First-principles data

Formula; System; Functional; Remark; Result
amorphous In2O3 (a-In2O3); In atom (bonded to 6 O at 2.11 to 2.39 Å), no defects, quench #5; LAK on r²SCAN geometries; "such values missed their lab check, which had only other elements; a learned potential made the glass"; nuclear quadrupole interaction constant C_Q(¹¹⁵In) -111 MHz
amorphous 3:1:1 indium-gallium-zinc oxide; In atom (bonded to 5 O at 2.09 to 2.17 Å) (the higher in coupling of 2 such), no defects, quench #8; r²SCAN with semicore states; "such values missed their lab check, which had only other elements; a learned potential made the glass"; nuclear quadrupole interaction constant C_Q(¹¹⁵In) 264 MHz
non-crystalline In-Ga oxide of metal composition In:Ga = 2:1; In atom (bonded to 6 O at 2.07 to 2.32 Å), no defects, quench #7; LAK on r²SCAN geometries; "such values missed their lab check, which had only other elements; a learned potential made the glass"; nuclear quadrupole interaction constant C_Q(¹¹⁵In) 221 MHz
non-crystalline In-Zn oxide of metal composition In:Zn = 1:1; "In atom (bonded to 5 O; 3.81 Å from the defect) at an O vacancy with one H 2.3 Å away (charge -1; as H on metal; the missing O was bonded to 1 In and 3 Zn; the metals nearest to the vacant site are In at 1.5 Å, Zn at 1.7 Å, Zn at 1.9 Å, Zn at 2.4 Å and Zn at 3.4 Å)"; HSE06 on r²SCAN geometries; "such values missed their lab check, which had only other elements; a learned potential made the glass; it may ionize in a larger cell; metals trap two of the electrons, and in HSE06 such forms are almost never as stable as charge +1"; nuclear quadrupole interaction constant C_Q(¹¹⁵In) -134 MHz
non-crystalline In-Zn oxide of metal composition In:Zn = 5:1; "In atom (bonded to 5 O; 3.90 Å from the defect) at an O vacancy (charge +2; the missing O was bonded to 3 In; nearest metals In at 2.2 Å, In at 2.4 Å, In at 2.7 Å, Zn at 2.9 Å and In at 3.4 Å)"; LAK on r²SCAN geometries; "such values missed their lab check, which had only other elements; a learned potential made the glass"; nuclear quadrupole interaction constant C_Q(¹¹⁵In) 206 MHz
non-crystalline In-Ga oxide of metal composition In:Ga = 3:1; "In atom (bonded to 5 O; to 6 O without the defect; 2.52 Å from the defect) at an O vacancy with one H 2.6 Å away (charge -1; as H on metal; the missing O was bonded to 3 In; the metals nearest to the vacant site are In at 1.6 Å, In at 2.2 Å, In at 2.5 Å, In at 2.8 Å and Ga at 3.0 Å)"; DFT (r2SCAN); "such values missed their lab check, which had only other elements; a learned potential made the glass; it may ionize in a larger cell; metals trap two of the electrons, and in HSE06 such forms are almost never as stable as charge +1"; "nuclear quadrupole interaction constant C_Q(¹¹⁵In) 237 MHz; EFG asymmetry parameter η 0.58"
non-crystalline In-Zn oxide of metal composition In:Zn = 2:1; "In atom (with a share of the trapped electrons; neighbours O at 2.09, 2.23, 2.28 and 2.32 Å; nearest metal Zn at 3.12 Å; 2.8 Å from the defect) at interstitial H (charge -1; as a hydroxyl; nearest metals In at 2.4 Å, In at 2.6 Å, Zn at 2.7 Å, Zn at 2.7 Å and In at 2.8 Å)"; DFT (r2SCAN); "such values missed their lab check, which had only other elements; a learned potential made the glass; it may ionize in a larger cell; metals trap two of the electrons, and in HSE06 such forms are almost never as stable as charge +1"; "nuclear quadrupole interaction constant C_Q(¹¹⁵In) -168 MHz; EFG asymmetry parameter η 0.81"
amorphous 10:1:1 indium-gallium-zinc oxide; "In atom (bonded to 6 O; 3.72 Å from the defect) at interstitial H (charge -1; as a hydroxyl; nearest metals In at 2.5 Å, In at 2.7 Å, In at 2.8 Å, Ga at 2.8 Å and Ga at 2.9 Å)"; DFT (r2SCAN); "such values missed their lab check, which had only other elements; a learned potential made the glass; it may ionize in a larger cell; metals trap two of the electrons, and in HSE06 such forms are almost never as stable as charge +1"; "nuclear quadrupole interaction constant C_Q(¹¹⁵In) 141 MHz; EFG asymmetry parameter η 0.88"
amorphous In-Ga-Zn oxide (In:Ga:Zn = 5:1:6); "In atom (bonded to 5 O; 3.63 Å from the defect) at an O vacancy holding two H (charge 0; as two H on metals; the missing O was bonded to 1 In and 2 Zn; nearest metals Zn at 1.9 Å, In at 2.1 Å, Zn at 2.1 Å, Zn at 2.8 Å and Zn at 3.0 Å)"; HSE06 on r²SCAN geometries; "such values missed their lab check, which had only other elements; a learned potential made the glass; includes a lasting rearrangement of the glass"; nuclear quadrupole interaction constant C_Q(¹¹⁵In) 300 MHz
amorphous In-Ga-Zn oxide (In:Ga:Zn = 1:2:1); "In atom (bonded to 6 O; 2.78 Å from the defect) at interstitial H (charge -1; as H on metal; nearest metals Ga at 1.6 Å, Zn at 2.1 Å, In at 2.8 Å, Zn at 3.0 Å and Zn at 3.2 Å)"; HSE06 on r²SCAN geometries; "such values missed their lab check, which had only other elements; a learned potential made the glass; usually not the lowest form at this charge; the sign means little, as η is near 1"; nuclear quadrupole interaction constant C_Q(¹¹⁵In) -110 MHz
amorphous In-Ga-Zn oxide (In:Ga:Zn = 4:1:1); "In atom (bonded to 4 O; 3.61 Å from the defect) at an O vacancy with one H 2.5 Å away (charge -1; as H on metal; the missing O was bonded to 4 In; the metals nearest to the vacant site are In at 1.9 Å, In at 2.0 Å, In at 2.0 Å, In at 2.4 Å and In at 3.7 Å)"; HSE06 on r²SCAN geometries; "such values missed their lab check, which had only other elements; a learned potential made the glass; the structure isn't a minimum in HSE06; it may ionize in a larger cell; metals trap two of the electrons, and in HSE06 such forms are almost never as stable as charge +1; includes a lasting rearrangement of the glass"; nuclear quadrupole interaction constant C_Q(¹¹⁵In) -277 MHz
amorphous In-Ga-Zn oxide (In:Ga:Zn = 2:1:2); "In atom (bonded to 5 O; 2.73 Å from the defect) at interstitial H (charge +1; as a hydroxyl; nearest metals In at 2.5 Å, In at 2.5 Å, In at 2.7 Å, Zn at 3.0 Å and In at 3.3 Å)"; LAK on r²SCAN geometries; "such values missed their lab check, which had only other elements; a learned potential made the glass"; nuclear quadrupole interaction constant C_Q(¹¹⁵In) 192 MHz
non-crystalline In-Ga oxide of metal composition In:Ga = 1:2; In atom (bonded to 5 O at 2.07 to 2.33 Å), no defects, quench #3; r²SCAN with semicore states; "such values missed their lab check, which had only other elements; a learned potential made the glass"; nuclear quadrupole interaction constant C_Q(¹¹⁵In) 299 MHz
non-crystalline In-Ga oxide of metal composition In:Ga = 1:1; "In atom (bonded to 6 O; 2.73 Å from the defect) at an O vacancy holding one H (charge -1; as H on metal; the missing O was bonded to 3 In and 1 Ga; nearest metals Ga at 1.7 Å, In at 2.0 Å, In at 2.4 Å, In at 2.7 Å and In at 2.9 Å)"; HSE06 on r²SCAN geometries; "such values missed their lab check, which had only other elements; a learned potential made the glass; the structure isn't a minimum in HSE06; it may ionize in a larger cell; metals trap two of the electrons, and in HSE06 such forms are almost never as stable as charge +1"; nuclear quadrupole interaction constant C_Q(¹¹⁵In) -206 MHz
amorphous 3:2:1 indium-gallium-zinc oxide; In atom (bonded to 5 O at 2.11 to 2.27 Å), no defects, quench #7; r²SCAN with semicore states; "such values missed their lab check, which had only other elements; a learned potential made the glass"; nuclear quadrupole interaction constant C_Q(¹¹⁵In) 204 MHz
amorphous In-Zn oxide (In:Zn = 1:2); "In atom (with a share of the trapped electrons; neighbours O at 2.09, 2.09, 2.10 and 2.20 Å; nearest metal In at 2.79 Å; 5.31 Å from the defect) at interstitial H (charge -1; as a hydroxyl; nearest metals Zn at 2.3 Å, Zn at 2.4 Å, In at 2.8 Å, Zn at 3.0 Å and In at 3.0 Å)"; HSE06 on r²SCAN geometries; "such values missed their lab check, which had only other elements; a learned potential made the glass; it may ionize in a larger cell; metals trap two of the electrons, and in HSE06 such forms are almost never as stable as charge +1"; "nuclear quadrupole interaction constant C_Q(¹¹⁵In) 324 MHz; EFG asymmetry parameter η 0.33"